cleavage of the Ge–Si bond by aqueous OH⁻ in the GeF3-SiH3 cluster model of SiGe, 1 M etchant, 3 more waters treated explicitly, associative channel; LC-ωPBE-D3(BJ)/SMD//B3LYP-D4 (remark: this method missed its lab check; no saddle was found, so a constrained structure stands in for it; in ωB97M-V/SMD it lies below a neighboring minimum, so is no barrier from that side); Gibbs energy of the first transition state relative to the separated reactants (Ge-O forms and H transfer, 25 °C) 35.8 kJ/mol
Ge-Si oxidation reaction of Ge(OH)2F-SiH3 (a molecular model of SiGe) with aqueous peroxyacetic acid, microsolvated by 3 additional H2O, c(etchant) = 1 mol/L, oxidation in multiple steps; ωB97M-V/C-PCM//B3LYP-D4 (remark: this method missed its lab check; in ωB97M-V/SMD it lies below a neighboring minimum, so is no barrier from that side); Gibbs energy of the first transition state relative to the separated reactants (Ge-O forms and H transfer, 25 °C) 41.3 kJ/mol
the aqueous oxidation of the Si-Si bond of SiH(OSiH3)(SiH3)-SiH3 (a cluster model of silicon's native oxide) by H2O2, 3 further explicit waters, etchant at 1 mol/L, multistep oxidation; LC-ωPBE-D3(BJ)/SMD//B3LYP-D4 (remark: this method missed its lab check; in ωB97M-V/SMD it lies below a neighboring minimum, so is no barrier from that side); Gibbs energy of the first transition state relative to the separated reactants (Si-O forms and 2 H transfers, 25 °C) 75.2 kJ/mol
oxidation of the Ga–P bond in the GaP cluster model Ga(OH)2(H2O)-PH2 by Cl2 in aqueous solution, microsolvated by 3 additional H2O, c(etchant) = 1 mol/L, oxidation in multiple steps; LC-ωPBE-D3(BJ)/SMD//B3LYP-D4 (remark: this method missed its lab check; no saddle was found, so a constrained structure stands in for it; includes the metal's uptake of water; the metal may hold too few waters); Gibbs energy of the first transition state relative to the separated reactants (P-Cl forms and Cl-Cl breaks, 25 °C) -1.9 kJ/mol; Gibbs energy of the second transition state relative to the separated reactants (P-Cl forms, 25 °C) -220.1 kJ/mol
oxidation of the Ge–Si bond in the SiGe cluster model GeHF2-SiH3 by H2O2 in aqueous solution, microsolvated by 3 additional H2O, c(etchant) = 1 mol/L, oxidation in multiple steps; LC-ωPBE-D3(BJ)/SMD//B3LYP-D4 (remark: this method missed its lab check; in ωB97M-V/SMD it lies below a neighboring minimum, so is no barrier from that side); Gibbs energy of the first transition state relative to the separated reactants (Si-O forms and H transfer, 25 °C) 50.5 kJ/mol; Gibbs energy of the second transition state relative to the separated reactants (Ge-Si breaks and H transfer, 25 °C) 56.6 kJ/mol
aqueous oxidation of the Si-Si bond of SiH(GeH3)(SiH3)-SiH3 (a cluster model of SiGe) by HO2⁻, microsolvated by 3 additional H2O, c(etchant) = 1 mol/L, oxidation in multiple steps; PBE0-D3(BJ)/SMD//B3LYP-D4 (remark: this method missed its lab check; the vibrations don't confirm a saddle); Gibbs energy of the first transition state relative to the separated reactants (Si-O forms, 25 °C) 39.3 kJ/mol
oxidation of the Si–Ge bond in the SiGe cluster model Si(GeH3)2(OH)-GeH3 by H2O2 in aqueous solution, microsolvated by 3 additional H2O, c(etchant) = 1 mol/L, oxidation in multiple steps; r²SCAN-D4/SMD//B3LYP-D4 (remark: this method missed its lab check; in ωB97M-V/SMD it lies below a neighboring minimum, so is no barrier from that side); Gibbs energy of the first transition state relative to the separated reactants (Si-O forms and H transfer, 25 °C) 59.6 kJ/mol
aqueous cleavage of the Si-H bond of Si(OSiH3)2(SiH3)-H (a cluster model of silicon's native oxide) by F⁻, 1 M etchant, 3 more waters treated explicitly, associative channel; ωB97M-V/SMD//B3LYP-D4 (remark: this method missed its lab check; no saddle was found, so a constrained structure stands in for it); Gibbs energy of the first transition state relative to the separated reactants (Si-F forms, 25 °C) 52.0 kJ/mol
hydrolytic Si–O bond scission in water for the SiH3–OSiH3 cluster model of hydrogen silsesquioxane (HSQ), associative reaction in pure water with 3 more waters included explicitly; r²SCAN-D4/SMD//B3LYP-D4 (remark: this method missed its lab check; in ωB97M-V/SMD it lies below a neighboring minimum, so is no barrier from that side); Gibbs energy of the first transition state relative to the separated reactants (Si-O forms and 2 H transfers, 25 °C) 71.9 kJ/mol; Gibbs energy of the second transition state relative to the separated reactants (Si-O breaks and 2 H transfers, 25 °C) 71.3 kJ/mol
aqueous cleavage of the Si-O bond of Si(OSi(OH)3)2F-OSi(OH)3 (a cluster model of SiO2) by F⁻, 1 M etchant, 3 more waters treated explicitly, associative channel; ωB97M-V/SMD//B3LYP-D4 (remark: this method missed its lab check; in ωB97M-V/SMD it lies below a neighboring minimum, so is no barrier from that side); Gibbs energy of the first transition state relative to the separated reactants (Si-F forms, 25 °C) 12.8 kJ/mol
Si-Si bond oxidation by H2O2 in water (silicon cluster model Si(SiH3)2F-SiH3), microsolvated by 3 additional H2O, c(etchant) = 1 mol/L, oxidation in multiple steps; r²SCAN-D4/SMD//B3LYP-D4 (remark: this method missed its lab check; in ωB97M-V/SMD it lies below a neighboring minimum, so is no barrier from that side); Gibbs energy of the first transition state relative to the separated reactants (Si-O forms and H transfer, 25 °C) 35.2 kJ/mol
aqueous-phase reaction of F⁻ with Si(GeH3)F2-H (SiGe cluster model) that breaks the Si-H bond, 1 M etchant, 3 more waters treated explicitly, associative channel; r²SCAN-D4/SMD//B3LYP-D4 (remark: this method missed its lab check; no saddle was found, so a constrained structure stands in for it; in ωB97M-V/SMD it lies below a neighboring minimum, so is no barrier from that side); Gibbs energy of the first transition state relative to the separated reactants (Si-F forms, 25 °C) 31.1 kJ/mol
the aqueous cleavage of the Si-Si bond of SiH2(OH)-SiH2BH3⁻ (a cluster model of boron-doped silicon) by HF2⁻, 3 further explicit waters, etchant at 1 mol/L, associative path; ωB97M-V/C-PCM//B3LYP-D4 (remark: this method missed its lab check; no saddle was found, so a constrained structure stands in for it; continuum solvation is poor at so high a charge); Gibbs energy of the first transition state relative to the separated reactants (Si-F forms, 25 °C) 63.2 kJ/mol
Si–C bond cleavage in the SiC or SiCO cluster model Si(OH)3-CH2SiH3 by F⁻ in aqueous solution, 1 M etchant, 3 more waters treated explicitly, associative channel; DLPNO-CCSD(T)/CBS//B3LYP-D4 plus ωB97M-V/SMD solvation (remark: this method missed its lab check; in ωB97M-V/SMD it lies below a neighboring minimum, so is no barrier from that side); Gibbs energy of the first transition state relative to the separated reactants (Si-F forms, 25 °C) 47.7 kJ/mol
aqueous-phase scission of the hafnium–oxygen bond in Hf(OH)2F-OHf(OH)3 (a molecular model for HfO2) by H2O2 (whose oxygen–oxygen bond stays intact), microsolvated by 3 extra waters, 1 mol/L etchant, metal binds the entering ligand first; ωB97M-V/C-PCM//B3LYP-D4 (remark: this method missed its lab check; no saddle was found, so a constrained structure stands in for it; includes the metal's uptake of water; the metal may hold too few waters; forms with a further bridge, which can be much lower, were left out); Gibbs energy of the first transition state relative to the separated reactants (Hf-O forms, 25 °C) -71.4 kJ/mol
Si–Si bond-breaking reaction in H2O solution between the OH⁻ anion and an edge SiF2-Si unit of the H-saturated Si10 cage representing a silicon (100) facet, 1 M etchant, 3 more waters treated explicitly, associative channel; ωB97M-V/SMD//B3LYP-D4 (remark: this method missed its lab check; no saddle was found, so a constrained structure stands in for it); Gibbs energy of the first transition state relative to the separated reactants (Si-O forms and H transfer, 25 °C) 38.6 kJ/mol; Gibbs energy of the second transition state relative to the separated reactants (Si-Si breaks, 25 °C) -43.2 kJ/mol
hydrolytic cleavage in water of the silicon–chlorine bond on a halogen-etched silicon surface modeled as a Si(SiH3)3–Cl cluster, associative reaction in pure water with 3 more waters included explicitly; ωB97M-V/SMD//B3LYP-D4 (remark: this method missed its lab check; no saddle was found, so a constrained structure stands in for it); Gibbs energy of the first transition state relative to the separated reactants (Si-O forms, 25 °C) 23.3 kJ/mol
cleavage of the Ge–Si bond by aqueous HF2⁻ in the GeHF2-SiH3 cluster model of SiGe, 1 M etchant, 3 more waters treated explicitly, associative channel; ωB97M-V/SMD//B3LYP-D4 (remark: this method missed its lab check; no saddle was found, so a constrained structure stands in for it); Gibbs energy of the first transition state relative to the separated reactants (Ge-F forms and H transfer, 25 °C) 29.1 kJ/mol
the aqueous cleavage of the Ge-Si bond of GeH(GeH3)2-SiH3 (a cluster model of SiGe) by F⁻, 3 further explicit waters, etchant at 1 mol/L, direct path with no adduct; ωB97M-V/C-PCM//B3LYP-D4 (remark: this method missed its lab check; no saddle was found, so a constrained structure stands in for it); Gibbs energy of the first transition state relative to the separated reactants (Ge-F forms and Ge-Si breaks, 25 °C) 171.8 kJ/mol; Gibbs energy of the second transition state relative to the separated reactants (Ge-O forms, 25 °C) 179.8 kJ/mol
B-O bond-breaking reaction in wet etching of borosilicate glass (modeled as a BF2-OSi(OH)3 cluster) by aqueous OH⁻, 1 M etchant, 3 more waters treated explicitly, associative channel; LC-ωPBE-D3(BJ)/SMD//B3LYP-D4 (remark: this method missed its lab check; no saddle was found, so a constrained structure stands in for it); Gibbs energy of the first transition state relative to the separated reactants (B-O forms and 2 H transfers, 25 °C) -14.9 kJ/mol; Gibbs energy of the second transition state relative to the separated reactants (B-O breaks, 25 °C) -14.5 kJ/mol
cleavage of the Si–O bond by aqueous HF2⁻ in the Si(OSiH3)F2-OSiH3 cluster model of SiO2, 1 M etchant, 3 more waters treated explicitly, associative channel; LC-ωPBE-D3(BJ)/SMD//B3LYP-D4 (remark: this method missed its lab check; in ωB97M-V/SMD it lies below a neighboring minimum, so is no barrier from that side); Gibbs energy of the first transition state relative to the separated reactants (Si-F forms, 25 °C) 32.8 kJ/mol
aqueous cleavage of the Si-O bond of Si-OH at a corner of the cube Si8O12, whose other corners bear H (a cluster model of SiO2) by HF2⁻, 1 M etchant, 3 more waters treated explicitly, associative channel; ωB97M-V/SMD//B3LYP-D4 (remark: this method missed its lab check; in ωB97M-V/SMD it lies below a neighboring minimum, so is no barrier from that side); Gibbs energy of the first transition state relative to the separated reactants (Si-F forms and H transfer, 25 °C) -1.2 kJ/mol
acid hydrolysis of the Si–O bond in the SiO2 cluster model Si(OH)2F-OSiH3 by aqueous H3O⁺, 1 M etchant, 3 more waters treated explicitly, associative channel; LC-ωPBE-D3(BJ)/SMD//B3LYP-D4 (remark: this method missed its lab check; in ωB97M-V/SMD it lies below a neighboring minimum, so is no barrier from that side; probably too high, as the hydronium must stay beside the bond); Gibbs energy of the first transition state relative to the separated reactants (Si-O forms, 25 °C) 62.0 kJ/mol
Ta-O scission by HO2⁻(aq) (no O-O scission in the anion, Ta2O5 modeled as the cluster TaO(OH)2-OTaO(OH)2), microsolvated by 3 extra waters, 1 mol/L etchant, metal binds the entering ligand first; PBE0-D3(BJ)/SMD//B3LYP-D4 (remark: this method missed its lab check; in ωB97M-V/SMD it lies below a neighboring minimum, so is no barrier from that side; includes the metal's uptake of water; the metal may hold too few waters; forms with a further bridge, which can be much lower, were left out); Gibbs energy of the first transition state relative to the separated reactants (Ta-O forms, 25 °C) -63.8 kJ/mol; Gibbs energy of the second transition state relative to the separated reactants (H transfer, 25 °C) -86.5 kJ/mol
oxidation of the In–N bond in the InN cluster model In(OH)2(H2O)-NH2 by Br2 in aqueous solution, microsolvated by 3 additional H2O, c(etchant) = 1 mol/L, oxidation in multiple steps; PBE0-D3(BJ)/SMD//B3LYP-D4 (remark: this method missed its lab check; no saddle was found, so a constrained structure stands in for it; includes the metal's uptake of water; the metal may hold too few waters); Gibbs energy of the first transition state relative to the separated reactants (N-Br forms, 25 °C) 67.0 kJ/mol
aqueous cleavage of the Si-N bond of SiF3-N(SiH3)2 (a cluster model of silicon nitride) by HO2⁻ (keeping its O-O bond), 1 M etchant, 3 more waters treated explicitly, associative channel; LC-ωPBE-D3(BJ)/SMD//B3LYP-D4 (remark: this method missed its lab check; no saddle was found, so a constrained structure stands in for it; in ωB97M-V/SMD it lies below a neighboring minimum, so is no barrier from that side); Gibbs energy of the first transition state relative to the separated reactants (Si-O forms, 25 °C) 21.2 kJ/mol
the aqueous cleavage of the Si-H bond of Si(GeH3)2(SiH3)-H (a cluster model of SiGe) by water, 3 further explicit waters, in pure water, associative path; ωB97M-V/C-PCM//B3LYP-D4 (remark: this method missed its lab check; in ωB97M-V/SMD it lies below a neighboring minimum, so is no barrier from that side); Gibbs energy of the first transition state relative to the separated reactants (Si-O forms and 2 H transfers, 25 °C) 121.2 kJ/mol
HF-mediated Si–N bond breaking with H3O⁺ participation in the Si(OH)3-NHSi(OH)3 cluster model of SiN_x in aqueous media, reactants plus 3 explicit H2O, preformed etchant complex conc. 1 M, associative mechanism; LC-ωPBE-D3(BJ)/SMD//B3LYP-D4 (remark: this method missed its lab check; in ωB97M-V/SMD it lies below a neighboring minimum, so is no barrier from that side); Gibbs energy of the first transition state relative to the separated reactants (Si-F forms and 2 H transfers, 25 °C) 24.0 kJ/mol
water attack on cluster-modeled SiO2 (Si(OSiH3)(OH)2-OSiH3) with Si-O bond rupture in aqueous solution, associative reaction in pure water with 3 more waters included explicitly; ωB97M-V/C-PCM//B3LYP-D4 (remark: this method missed its lab check; in ωB97M-V/SMD it lies below a neighboring minimum, so is no barrier from that side); Gibbs energy of the first transition state relative to the separated reactants (Si-O forms, 25 °C) 51.3 kJ/mol; Gibbs energy of the second transition state relative to the separated reactants (2 H transfers, 25 °C) 91.4 kJ/mol; Gibbs energy of the third transition state relative to the separated reactants (H transfer, 25 °C) 81.4 kJ/mol; Gibbs energy of the fourth transition state relative to the separated reactants (Si-O breaks, 25 °C) 77.4 kJ/mol
Ge–Ge bond scission in GeH2(GeH3)-GeH3 (Ge cluster model) by aqueous OH⁻ in the presence of N(CH3)4⁺, 1 M pre-complexed etchant, +3 explicit H2O, direct reaction, no adduct formed; PBE0-D3(BJ)/SMD//B3LYP-D4 (remark: this method missed its lab check; no saddle was found, so a constrained structure stands in for it); Gibbs energy of the first transition state relative to the separated reactants (Ge-O forms, Ge-Ge breaks and H transfer, 25 °C) 92.6 kJ/mol
aqueous cleavage of the Si-F bond of Si(OSiH3)3-F (a cluster model of fluorinated SiO2) by OH⁻, 1 M etchant, 3 more waters treated explicitly, associative channel; r²SCAN-D4/SMD//B3LYP-D4 (remark: this method missed its lab check; no saddle was found, so a constrained structure stands in for it); Gibbs energy of the first transition state relative to the separated reactants (Si-O forms, 25 °C) 40.4 kJ/mol
Ge–Si bond-breaking step for Ge(OSiH3)(SiH3)2-SiH3 + OH⁻ in aqueous solution (cluster model of the SiGe underlying the native oxide), 1 M etchant, 3 more waters treated explicitly, associative channel; ωB97M-V/C-PCM//B3LYP-D4 (remark: this method missed its lab check; in ωB97M-V/SMD it lies below a neighboring minimum, so is no barrier from that side); Gibbs energy of the first transition state relative to the separated reactants (Ge-O forms and H transfer, 25 °C) 27.3 kJ/mol